{"formula": "CrSb3S8", "sg": "R-3m", "case": "neutral F interstitial, 24-atom cell", "xc": "HSE06", "N(E) within ~0.4 eV of EF [states/eV per atom]": 0.201, "spin polarization P close to the Fermi level [%]": -16.43, "net spin magnetization integrated over the cell [μB]": 3.59, "largest single-site spin moment (m_max) [μB]": 2.703}
{"formula": "Hf4CuSi", "sg": "P4/mcc", "case": "Nb(Hf) center, 1 in 16", "xc": "r2SCAN+D3(BJ)", "N(E) within ~0.4 eV of EF [states/eV per atom]": 0.847}
{"formula": "In4GaAlN6", "sg": "R3", "case": "Ge substituting for In (site 2 of 2), 1 in 8", "xc": "r2SCAN", "energy of substitution [eV]": 1.07}
{"formula": "(110) FeCo2Pt3Ni2 surface", "sg": "P4mm", "case": "7.6 Å film", "xc": "EAM (force field)", "specific surface energy [J m-2]": 2.37}